DFT results

* ZnGa$_{2}$SnN$_{4}$ (space group Pmm2, no. 25): optPBE-vdW energy of formation -0.24 eV/atom
* TaIrAl (space group P$\bar{6}$2m, no. 189): DFT (r2SCAN) energy of formation -0.72 eV/atom